1. amorphous InGaZnO$_{4}$ (a-InGaZnO$_{4}$), Ga atom (bonded to 6 O; 3.05 Å from the defect) at interstitial H (charge -1; as H on metal; nearest metals In at 1.8 Å, In at 1.8 Å, Ga at 2.7 Å, Ga at 3.1 Å and In at 3.2 Å): DFT (r2SCAN) (remark: not checked against measurements; a learned potential made the glass; usually not the lowest form at this charge; without the cell's charged background, about 0.2 eV higher per unit of positive charge; with the core hole its sign may differ) initial-state ΔBE(Ga 1s) vs. the Ga mean in the defect-free film -0.40 eV, ΔE$_{B}$(Ga 1s, initial state) with respect to the same site in the defect-free cell -0.13 eV
2. free-standing ($\bar{1}$11) slab of monoclinic (P21/c) HfO$_{2}$ with 5 cation layers, with 4 HF taken up on each face per 44 Å² cell: one-shot HSE06 on r²SCAN+rVV10 orbitals and geometries (remark: this method missed its lab check; sensitive to the arrangement of H; the k-mesh can miss a band edge) average bulk-referenced IP of the two surfaces 7.39 eV